Calculated properties

| Formula | Space group | Method | Largest Stoner factor |
|---|---|---|---|
| MoLa₂N₃ | Immm, orthorhombic | linear response in LDA | 0.48 |